Simulation summary

Calculations on Ni2CaSrC2 (Fmmm, #69) with revTPSS (remark: doubtful: it includes the strain energy of another functional's geometry) yield an E_mix (ref. CaNiC and SrNiC, both P42/mmc) of 10.40 meV/atom.